Compound  System  Theory  Remark  Result
interstitial nitrogen just below the aluminum-terminated (110) surface of Al3Ta  areal nitrogen concentration 1.4 nm⁻², lowest-energy configuration with the atom 2.15–5 Å below the surface  rev-vdW-DF2  -  largest host-lattice atomic displacement u_max 0.15 angstrom; host strain energy E_strain 0.33 eV
the transition state for diffusion of H into the W(100) surface  1.2 H atoms/nm², between its most stable site up to 2.15 Å deep and that 2.15 to 4.3 Å deep  rev-vdW-DF2  -  largest host-lattice atomic displacement u_max 0.16 angstrom; host strain energy E_strain 0.34 eV
TS geometry for migration of atomic nitrogen into the TiSi(210) surface terminated by both Si and Ti  axes b < c < a, the most weakly bound atom of an adsorbed layer of 10.3 N atoms/nm² (10 per cell), with the others left on the surface, between its most stable site on the surface and that up to 2.15 Å deep  rev-vdW-DF2  the layer reconstructs the surface, and other reconstructions may be lower  largest N-induced displacement of a host atom (all N atoms in the cell combined) 2.22 angstrom; substrate deformation energy per supercell caused by all its N atoms 8.80 eV
atomic P on the TiN(100) surface  lowest-energy site at a coverage of 1.4 P/nm²  rev-vdW-DF2  -  largest host-lattice atomic displacement u_max 0.16 angstrom; host strain energy E_strain 0.39 eV
atomic H on the stepped Rh(211) surface  the most weakly bound atom of an adsorbed layer of 15.5 H atoms/nm² (11 per cell), with the others left on the surface, most stable site  rev-vdW-DF2  -  largest H-induced displacement of a host atom (all H atoms in the cell combined) 0.10 angstrom; substrate deformation energy per supercell caused by all its H atoms 0.24 eV
transition state for diffusion of O into the Mo/Si-terminated tetragonal MoSi2(110) surface  1.9 × 10¹⁴ O atoms/cm², between the preferred subsurface site in the top 2.15 Å and the preferred site 2.15–4.3 Å deep  rev-vdW-DF2  -  largest host-lattice atomic displacement u_max 0.48 angstrom; host strain energy E_strain 1.76 eV
interstitial O atom beneath the Ru(10-11) surface  O adlayer at 4.5 at./nm² (3 at./cell), most weakly held atom buried at its energetically preferred site no more than 2.15 Å down, rest of the layer still on the surface  rev-vdW-DF2  -  largest O-induced displacement of a host atom (all O atoms in the cell combined) 0.57 angstrom; substrate deformation energy per supercell caused by all its O atoms 2.10 eV
interstitial nitrogen just below the aluminum-terminated (110) surface of Al3Ti  areal nitrogen concentration 1.4 nm⁻², lowest-energy configuration with the atom 2.15–5 Å below the surface  rev-vdW-DF2  -  largest host-lattice atomic displacement u_max 0.15 angstrom; host strain energy E_strain 0.23 eV
TS geometry for migration of atomic oxygen into the CoSi2(110) surface terminated by both Co and Si  1.2 O atoms per nm², between the lowest-energy surface and subsurface (depth ≤ 2.15 Å) sites  rev-vdW-DF2  -  largest host-lattice atomic displacement u_max 0.65 angstrom; host strain energy E_strain 1.98 eV
atomic F on the Si-terminated ZrSi2(021) surface  axes c < a < b, 1.6 F atoms/nm², most stable site  rev-vdW-DF2  -  largest host-lattice atomic displacement u_max 0.27 angstrom; host strain energy E_strain 0.14 eV
interstitial H atom beneath the θ-CuAl2(001) surface with Al termination  H: 1.4 at./nm², strongest-binding site ≤ 2.15 Å deep  rev-vdW-DF2  -  largest host-lattice atomic displacement u_max 0.18 angstrom; host strain energy E_strain 0.27 eV
atomic F on the Mo(100) surface  the most weakly bound atom of an adsorbed layer of 10.1 F atoms/nm² (8 per cell), with the others left on the surface, most stable site  rev-vdW-DF2  -  largest F-induced displacement of a host atom (all F atoms in the cell combined) 0.23 angstrom; substrate deformation energy per supercell caused by all its F atoms 0.85 eV